[PET-OMat-S (machine-learned potential)] Sn2AuNi2 (P3m1), at 3 GPa: lowest optical phonon at the zone centre (negative if imaginary) = 66.98 cm⁻¹
[HSE06] GaIn2AsP2 (I-4m2): volume = 24.7 Å³/atom
[HSE06] Mg3BN3 (P4/mmm), started as P4/mmm: computed band gap = 1.18 eV
[r2SCAN] Ti5ZrN6 (P4/mmm): resistivity from phonons at 300 K (in the basal plane) = 22.14 μΩ cm, resistivity from phonons at 300 K (along c) = 48.88 μΩ cm, electron-phonon coupling constant λ = 0.837, electrons' mean free path at 300 K = 3.022 nm
[WC] Zn2BeSTeSe (C2): hole mass (harmonic mean over directions) = 0.289 m_e
[r2SCAN] ZnCdMgTe3 (Imm2): volume = 32.5 Å³/atom
[PBEsol] ZrNaKCl6 (I-4): energy of formation = -1.93 eV/atom
[PET-OMAD-S (machine-learned potential)] ω-Nb (P6/mmm) (remark: without LO-TO splitting): top optical phonon = 174 cm-1